Simulation summary

crystal, system, method, remark, "scavenging energy to move this site's O into the electrode (negative if favourable) (on an inner site of the electrode's N, which is pushed towards the interface or into it) [eV]"
an O vacancy in a stack of amorphous Al2O3 between TiN(001) electrodes, "5.4 Å from the electrode's outer plane at interface 1, in the amorphous Al2O3, at a site bonded to 3 Al, 8.6×10¹³ per cm²", HSE06, one site in one model; includes a wider rearrangement of the stack; a lone defect's would differ; not checked against measurements, 4.69